Computed values

Calculations on Al₂O₇Ti₂ (space group #12) with DD-r²SCANH yield a calculated Eg (direct) of 5.889 eV.
Calculations on magnesium cyanamide (MgCN₂) (space group #166) (-2% uniaxial strain along [0001]) with HSE06 yield a calculated Eg (direct) of 5.769 eV, a harmonic average of the effective mass of holes over crystal directions of 1.105 m_e, a strain energy per atom of 4.898 meV per atom and a σ_uniaxial (tensile > 0) of -7.098 GPa.
With B3LYP, we obtain for Hg₃Se₄Te₂Zn₃ (space group #156) (+3% biaxial strain in the (0001) plane) (remark: doubtful: the k-mesh, or the interpolation on it, may be too coarse) a calculated Eg (direct) of 0.403 eV.
Calculations on carbon diselenide (CSe₂) (space group #60) with HSE06+D3 yield a calculated Eg (direct) of 3.143 eV and a harmonic average of the effective mass of holes over crystal directions of 0.935 m_e.
Calculations on La2O3 (space group Pnma) (-1% biaxial strain in the (100) plane) with PBE0 yield a calculated Eg (direct) of 4.783 eV. In experiments on La2O3 (C-form, Ia-3), the optical gap is 5.6 eV (film, onset of strong absorption, UV absorption edge).
With HSE06, we obtain for Si₅Sn (space group #155) a calculated Eg (direct) of 1.290 eV.
Calculations on BeMg₃Se₂Te₂ (space group #25) with WC yield a calculated Eg (direct) of 1.898 eV.
With HSE06, we obtain for CoH₆NaPb (space group #216) a calculated Eg (direct) of 3.030 eV and a harmonic average of the effective mass of holes over crystal directions of 0.921 m_e.
Calculations on LaInAl2O6 (space group R32) with GW (G₀W₀@PBE) yield a calculated Eg (direct) of 3.450 eV.
With HSEsol, we obtain for boron monosulfide (BS) (space group #42) a calculated Eg (direct) of 4.187 eV and a median optical transition energy E_med of 8.234 eV.
Calculations on Ba2GaNbO6 (space group Fm-3m) with TASK yield a calculated Eg (direct) of 4.347 eV.
Calculations on Cl₄CsK₂Tl (space group #10) (+1% biaxial strain in the (010) plane) with HSE06 yield a calculated Eg (direct) of 5.021 eV and a median optical transition energy E_med of 10.00 eV.
Calculations on BrC₅Cl₂I₂N (space group #14) with PBEsol+D3(BJ) yield a calculated Eg (direct) of 2.396 eV.
With HSE06+D3(BJ), we obtain for C₂H₄N₄ (space group #14) a calculated Eg (direct) of 6.145 eV.
With r2SCAN, we obtain for GeSi4C5 (space group Cm) a calculated Eg (direct) of 2.378 eV.
Calculations on SeO2 (space group Pmc21) (+1.5% biaxial strain in the (100) plane) with r²SCAN+D3(BJ) yield a calculated Eg (direct) of 4.373 eV.